DFT results

Compound	Symmetry	Case	Method	Remark	Result
MoTlOCl4	C2	ultrathin sheet, layer count 1	HSE12s	-	EA 5.36 eV
Mg4YPt2	P4_2/mnm	silver substituting for magnesium (AgMg), 1-in-32 replacement	HSE06 hybrid DFT	-	substitutional energy 0.31 eV
SrB2NbO6	R-3	neutral O vacancy, 30-atom cell, from the pure elements	HSE06 hybrid DFT	doubtful: it includes the strain energy of another functional's geometry	ΔEf 5.21 eV
Ta2Mo	I4/mmm	(110) surface, 4.5 Å film	r²SCAN+SOC	-	WF 4.60 eV
HfIr6Si4	P-6m2	neutral antisite hafnium on the iridium sublattice (HfIr) (11-fold site), cell size N_atoms = 33	r2SCAN meta-GGA	-	average outward relaxation of the first-neighbor shell around the defect 0.045 angstrom; largest atomic shift in the host crystal 0.201 angstrom
RaThN2	P6_3/mmc	neutral nitrogen-site vacancy (VN), cell size N_atoms = 32	HSE06 hybrid DFT	doubtful	theoretical largest gap near EF 0.248 eV; total magnetization of the cell 0.500 Bohr magnetons; largest single-site spin moment (m_max) 0.031 Bohr magnetons
CaLa2Zn	Immm	(001) surface, 12.3 Å film	mBEEF	-	N(E) within ~0.2 eV of EF 1.320 states/eV per atom
CsRbAg6Te4	C2/m	-	MACE-MPA-0 (machine-learned potential)	-	shear sound speed (polycrystalline) 1.145 km s⁻¹; Debye temperature (elastic) 111.7 K